First-principles data

Ni5ZnGa2 in Cmmm | r2SCAN | ρλ along the worst axis: 30.6 ×10⁻¹⁶ Ω m²
ScCuZn3 in P21/m | r2SCAN | ρλ along the worst axis: 17.4 ×10⁻¹⁶ Ω m²
YCoAl11 in C2/m | r2SCAN | ρλ along the worst axis: 17.3 ×10⁻¹⁶ Ω m²
Sc5AsSe5 in C2/m | r2SCAN | ρλ along the worst axis: 29.9 ×10⁻¹⁶ Ω m²
MgZrIn2 in Cmmm | r2SCAN | ρλ along the worst axis: 25.4 ×10⁻¹⁶ Ω m²
Ca8IrPd2 in Cm | r2SCAN | ρλ along the worst axis: 40.2 ×10⁻¹⁶ Ω m²
Sc3Hf3TiN8 in R-3m | r2SCAN | ρλ along the worst axis: 25.7 ×10⁻¹⁶ Ω m²
VRh in Cmmm | r2SCAN | ρλ along the worst axis: 22.3 ×10⁻¹⁶ Ω m²